DFT results

At the r²SCAN level, ZrCuSiAs (P4/nmm) shows a volume of 16.2 Å³ per atom.
At the r²SCAN level, In5IrLa (P4/mmm, #123) shows a volume of 24.2 Å³ per atom.
At the r²SCAN level, Rh2NpSi2 (I4/mmm, #139) shows a volume of 16.6 Å³ per atom.
According to HSEsol, LuCsSiS4 (P21, #4) has a volume of 25.8 Å³ per atom.
According to GGA-PBE, Nb3Sb2Te5 (I-43m, #217) has a volume of 24.3 Å³ per atom.
At the r²SCAN level, GaCo4Fe2As (P4/mmm, #123) shows a volume of 11.6 Å³ per atom.
According to GGA-PBE, vacancy-ordered double perovskite rubidium hexabromotitanate(IV) has a volume of 35.0 Å³ per atom.
At the HSE06 level, CoAcO3 (Imma, #74) shows a volume of 11.8 Å³ per atom.
According to HSEsol, CdAgKS2 (Cmme, #67) has a volume of 25.4 Å³ per atom.
According to r²SCAN, TmHf5NiGe2 (Amm2) has a volume of 19.6 Å³ per atom.
According to GGA-PBE, Nb4C3 (R-3m, #166) has a volume of 12.5 Å³ per atom.
According to GGA-PBE, NiPrSi2 (Cmcm, #63) has a volume of 17.6 Å³ per atom.